Computed values

AsS₃Tl₃ (R3m), Si dopant on an As site, on 1 of 4 sublattice sites / revPBE / calculated largest energy gap near the Fermi level: 0.771 eV / calculated E_gap (HOMO-LUMO): 0.000 eV